DFT results

compound; space group; case; theory; remark; result
(110) face of silicon whose topmost atoms each carry a single hydrogen atom; -; Ru atom (bonded to 4 O) of intact adsorbed RuO4, coverage 0.80 per nm²; r2SCAN on r2SCAN+rVV10 geometries; "at best metastable, as a reacted form is lower; a bond of the surface opens"; Bader charge on Ru in the ground state 1.88 e
an extra Ru atom in amorphous AlN; -; charge +1, mean over cells; r²SCAN; a learned potential made the glass; Q_Bader(Ru) at the saddle point of the migration path -0.05 e
RhAl; Pm-3m; Al-site Ru; r²SCAN; -; "QTAIM atomic charge q(Ru) 0.10 e; magnetic moment on the Ru atom 1.95 μ_B; Ω_rel 4.7 Å^3; minimum Ru-Rh distance 2.63 Å; minimum Ru-Al distance 2.96 Å"
Ru(0001)-p(2×2)-O (θ = 1/4, hcp sites); -; "surface Ru atom (bonded to H, O and 9 Ru, and to Si of the adsorbate; 1.0 Å below the adsorbate-free surface's top heavy atom) beside intact adsorbed SiH2(NEt2)2, coverage 0.57 per nm²"; r2SCAN on r2SCAN+rVV10 geometries; "partly dissociated, with a bond stretched by over 18%; at best metastable, as a reacted form is lower; a bond of the surface opens"; "Bader charge on Ru in the ground state 0.12 e; QTAIM charge of Ru in the presence of the core hole, including the hole's charge -0.18 e"
HfN; Fm-3m; added Ru atom, having taken the site of one N, which it pushed off; r²SCAN; -; "QTAIM atomic charge q(Ru) -1.43 e; magnetic moment on the Ru atom 0 μ_B; Ω_rel 26.1 Å^3; minimum Ru-N distance 1.95 Å; minimum Ru-Hf distance 2.36 Å"